According to r2SCAN+rVV10//rev-vdW-DF2, the reaction MoO2(acac)2* → MoO(acac)2* + O* on Mo(321) precovered with 1.2 acac per nm² (1.67 nm² cell, acac: acetylacetonate) (remark: the same calculation in rev-vdW-DF2 missed its lab check on clean surfaces' barriers; the saddle has no imaginary mode on a rigid slab; the clean surface was searched harder than the layer; it binds differently on the clean surface) has a change in apparent activation energy relative to the clean surface, both measured from the gas phase of 1.00 eV.
At the r2SCAN+rVV10//rev-vdW-DF2 level, the reaction Cu(dmap)* → Cu* + dmap* on Al/Cu-terminated θ-CuAl2(101) (dmap: 1-dimethylamino-2-propoxide) (remark: the same calculation in rev-vdW-DF2 missed its lab check) shows a forward activation barrier from the adsorbed reactant of 0.52 eV.
According to r2SCAN+rVV10, a shorted capacitor of polar (Pca21) ZrO2 (001) between Mo(110) electrodes (8 cation planes thick, bcc Mo strained to fit the film, abrupt single-domain model, polarization counted from cubic fluorite, with 1/2 O removed and 1/2 N added for each outermost cation at its top interface, polarized toward the top interface) (remark: not checked against measurements) has an E⊥ in the film (normal to the film plane, negative if opposing P) of -4.1 MV/cm.
At the r2SCAN meta-GGA level, the silicon-oxygen pair (Si_{La}–O_{i}) in A-lanthanum oxide (charge -1, at a 4-fold site of O, C1 but nearly Cs symmetry, local vibrational mode: the highest of 5, mainly a stretch of Si-O) (remark: the structure may be metastable in r2SCAN) shows a KE(defect O)/KE(mode) of 0.61, a KE(defect Si)/KE(mode) of 0.36 and a tilt of the defect O atom's oscillation direction away from the c-axis of 1 degrees.
At the LAK on r2SCAN geometries level, an O atom (bonded to 1 In, 1 Ga and 2 Zn at 1.95 to 2.26 Å) in amorphous In-Ga-Zn-O (In:Ga:Zn = 2:1:3) (no defects, quench #5) (remark: such values missed their lab check; a learned potential made the glass) shows a nuclear quadrupole coupling constant C_Q of ¹⁷O of 2.26 MHz.
At the r2SCAN+rVV10//rev-vdW-DF2 level, the reaction WOF4* → WF4* + O* on Si-terminated tetragonal WSi2(112) precovered with 6.4 Cl per nm² (1.24 nm² cell) (remark: the same calculation in rev-vdW-DF2 missed its lab check on clean surfaces' barriers; the layer has a lower arrangement that the search missed; the saddle has no imaginary mode on a rigid slab; the surface itself rearranges; may include a further rebuilding of the surface; it binds differently on the clean surface; the clean surface's value is doubtful) shows a change in apparent activation energy relative to the clean surface, both measured from the gas phase of 0.51 eV.
According to r2SCAN on HSE06 geometries, Mg on Al's site next to a vacancy of O in theta-Al2O3 [C2/m] (charge 0, spin 1/2, on the O site with 3 Al at a mean 1.83 Å and the Al site with 6 O at a mean 1.93 Å, about C1 symmetry, nucleus: O with 3 Al at 1.80 to 1.95 Å and 1 Mg at 2.10 Å, 4.24 Å from the atom with the most spin) (remark: this charge is never the stable one) has an e²qQ/h for ¹⁷O of -2.15 MHz and a net unpaired spin inside the atomic Voronoi polyhedron of 0.018 electrons.
At the r2SCAN+rVV10 level, the band of the Ga-O stretch of OH bonded to Ga (one mode per cell) at the reacting site before the step O-H* + O-SiH2(NEt2)* → (O)2SiH2* + HNEt2 (earlier: SiH2(NEt2)2 binds at O-H and loses NEt2 as HNEt2) on amorphous InGaZnO4 surface model (OH coverage = 6.9 nm⁻²) (in-plane cell area of 1.2 nm²) (remark: such values missed their lab check in r2SCAN+rVV10; one small patch, and a learned potential made the glass) shows a harmonic frequency of 621 cm⁻¹.
At the r2SCAN on HSE06 geometries level, a substitutional iron dopant (Fe_{C}) in cubic diamond (carbon) (charge -1, spin 1/2, about C3v symmetry, nucleus: C with 3 C at 1.49 to 1.52 Å and 1 Fe at 1.75 Å, 1.75 Å from the atom with the most spin, mean of 3 alike) (remark: in a test radical the isotropic part was over 25% off the all-electron value) shows a carbon-13 contact hyperfine coupling of -10.9 MHz and a dipolar ¹³C hyperfine coupling constant T (A∥ = a_iso + 2T) of 1.45 MHz.
At the r2SCAN+rVV10 level, a single Pt adatom on Cu(100) under 3% of biaxial tension shows a shortest distance to an Cu atom at the transition state of the lowest-barrier hop of 2.33 Å, a height above the topmost atom of the clean surface at the saddle point of the lowest-barrier hop of 1.67 Å, a Bader partial charge at the lowest-barrier hop's transition state of -0.52 e and an adatom spin moment magnitude (Hirshfeld) at the lowest-barrier hopping saddle point of 0.00 μB.
According to r2SCAN meta-GGA, Sn on N's site in VN [P-6m2] (rich limits set by the pure elements or spontaneous vacancies, ignoring other compounds) (remark: not checked against measurements) has a dissolution energy of Sn from bulk Sn (V-rich) of 10.24 eV and a dissolution energy of Sn from bulk Sn (N-rich) of 12.95 eV.
At the ωB97X-D3(BJ) level, the transition state of the gas-phase reaction Mo(cyclo[CH2CHCHCHCHCHCH])(CO)2 + Si(OH)(CH3)(OSiH3)2 → MoH(cyclo[CH2CHCHCHCHCHCH])(OSi(CH3)(OSiH3)2)(CO)2 (singlet path; second reactant: a molecular model of a silanol beside a methyl; surface modeled: a low-k organosilicate) shows an imag. freq. (abs. value) of 1153 cm⁻¹ and a Hirshfeld partial charge summed over the first reactant's atoms of 0.28 e.
According to HSE06 hybrid DFT, the tantalum-hydrogen pair (Ta_{Hf}–H_{i}) in monoclinic hafnium oxide [P21/c] (total magnetization (μB): 1 for q = +1, 0 for q = 0, metastable minimum for q = +1) (remark: one charge is never the lowest (negative U); a lower electronic state was found; one vibration describes it poorly; the host also self-traps holes; such barriers missed their lab check, and real ones can be far lower) has a classical hole capture barrier at charge 0 from the configuration coordinate diagram of 0.23 eV and a nonradiative hole capture barrier in the Marcus approximation, charge state 0 before capture of 0.01 eV.
According to r2SCAN meta-GGA, a Ga atom (bonded to 4 O; 3.66 Å from the defect) at an O vacancy holding one H (charge -1; as H on metal; the missing O was bonded to 2 Ga and 1 Zn; nearest metals Ga at 1.8 Å, Ga at 1.9 Å, Ga at 3.1 Å, Ga at 3.1 Å and Zn at 3.3 Å) in amorphous Ga-Zn-O with Ga:Zn = 2:1 (remark: not checked against measurements; a learned potential made the glass; metals trap two of the electrons; without the cell's charged background, about 0.2 eV higher per unit of positive charge; with the core hole its sign may differ) has an initial-state Ga 1s core-level binding energy shift relative to the Ga average in the defect-free film of 0.14 eV and a defect-induced initial-state shift in the Ga 1s binding energy of the same atom of 0.20 eV.
At the HISS level, V_O close to the interface in SiO2/Si(001) model 3 (at a depth of 4.2 Å in amorphous SiO2 from interface 1, 2-fold coordinated by Si) (remark: one site in one model; one charge is only metastable; the same calculation in HSE06 missed its lab check) shows a thermodynamic charge-state transition energy (+2/+1) from the top of the silicon valence band of -0.46 eV, a thermodynamic charge-state transition energy (+2/0) from the top of the silicon valence band of -1.52 eV and a thermodynamic charge-state transition energy (+1/0) from the top of the silicon valence band of -2.59 eV.
According to LC-ωPBE-D3(BJ)/SMD//B3LYP-D4, the aqueous cleavage of the Si-O bond of Si(OH)F2-OSiH3 (a cluster model of SiO2) by acid hydrolysis with H3O⁺ (2 further explicit waters, etchant at 1 mol/L, associative path) (remark: this method missed its lab check; probably too high, as the hydronium must stay beside the bond) has a free energy of adduct intermediate IM3 with respect to the isolated reactants at 25 °C of 69.5 kJ mol⁻¹, a relative Gibbs energy of TS4 (Si-O bond breaking, 25 °C, separated reactants set to zero) of 74.6 kJ mol⁻¹ and a free energy of the product complex with respect to the isolated reactants at 25 °C of 48.0 kJ mol⁻¹.
According to r2SCAN ΔSCF, the gallium-hydrogen pair (Ga_{Ge}–H_{i}) in rutile germanium dioxide [P42/mnm] (charge 0, atom: O with 1 H at 0.99 Å, 2 Ge at 1.98 to 2.01 Å and 1 Ga at 2.06 Å, 1.0 Å from the defect) (remark: such values missed their lab check) has an O 1s core-level shift (CLS) referenced to the ideal bulk crystal of 1.69 eV, an initial-state term of ΔEB(O 1s) (defective minus perfect crystal) of 1.36 eV and a core-hole screening component of the oxygen 1s XPS chemical shift vs. the defect-free crystal of 0.33 eV.
According to PBEsol ΔSCF on HSE06 geometries, a Si atom (bonded to 1 H at 1.49 Å and 3 O at 1.62 to 1.64 Å; bonded to the added H; 1.5 Å into the amorphous HfO2 from the SiO2/HfO2 interface nearest the channel's upper face) at an O vacancy with added H (charge +1; at the SiO2/HfO2 interface nearest the channel's upper face) in a stack of La-doped HfO2/SiO2 on Si(001) (remark: atoms' shifts narrowly missed their lab check; one small model of the interface; includes a wider rearrangement of the stack; atoms move off their sites; a final state kept from drawing electrons into an empty level; the frozen core made Si's shifts 12% too large in test molecules) has a Si 2p BE shift vs. the same atom without the defect of -0.12 eV, an initial-state contribution to the Si 2p core-level shift relative to the same atom without the defect of -0.04 eV and a contribution of final-state screening to the silicon 2p XPS shift compared with the same atom without the defect of -0.08 eV.
At the RPBE//rev-vdW-DF2 level, the reaction Al(CH3)3* → Al(CH3)2* + CH3* on Al/Ni-terminated NiAl(110) precovered with 2.4 dmap per nm² (1.64 nm² cell, dmap: 1-dimethylamino-2-propoxide) (remark: the layer has a lower arrangement that the search missed; the saddle has no imaginary mode on a rigid slab; any barrier to entering the layer is left out) shows an Ea,app (from the gas-phase reactant) of 1.27 eV.
At the rev-vdW-DF2//r2SCAN+rVV10 level, the reaction F(g) → F(surface) on initially bare ZrN(100), after adsorbing 19.1 F per nm² (0.84 nm² cell) (remark: not checked against measurements; a rebuilt layer, which a real surface needn't reach; the slab may be too thin) shows an average reaction energy from zero to this coverage of -5.37 eV.
At the DFT-LDA level, polar orthorhombic (Pca21) Hf0.75Zr0.25O2 with Ba on 6.25% of the cation sites and compensating vacancies on 3.12% of the O sites (stress-free, one quasi-random Hf23Zr7Ba2O62 cell, single domain, axis 1 the long one and 3 along the polarization as counted from fluorite) (remark: not checked against measurements) shows a second-order elastic constant C44 of 89 GPa, a second-order elastic constant C55 of 86 GPa and a second-order elastic constant C66 of 111 GPa.
According to r2SCAN meta-GGA, the bound P–vacancy pair, with the vacancy on the Al site, in Ti2AlC [P63/mmc] (P coordination: 6 Ti + 6 Al, vacancy E_f included, P ref.: PH3 with H2 evolved, Al ref.: pure element) (remark: not checked against measurements) has a solution energy without ZPE correction of -0.72 eV and a dissolution energy including zero-point vibrational energy of -0.93 eV.
According to r2SCAN+rVV10, initially bare tetragonal SrTiO3(001), TiO2-ended, after replacing 7.4 O per nm² by S (1.21 nm² cell) (remark: a rebuilt layer, which a real surface needn't reach; from a provisional projection) has a mean ICOHP for S-Ti pairs where the added S binds to 2 Ti of -4.16 eV and a mean ICOBI per S–Ti bond, added S with 2 Ti neighbors of 0.95.
According to LAK on r2SCAN geometries, a Ga atom (bonded to 5 O; 3.02 Å from the defect) at an O vacancy (charge 0; the missing O was bonded to 3 Ga; nearest metals Ga at 1.5 Å, Ga at 1.5 Å, Ga at 2.4 Å, Ga at 3.0 Å and Ga at 3.0 Å) in amorphous In-Ga-O with In:Ga = 1:2 (remark: such values missed their lab check; a learned potential made the glass) has a C_Q (e²qQ/h) of ⁷¹Ga of -6.9 MHz.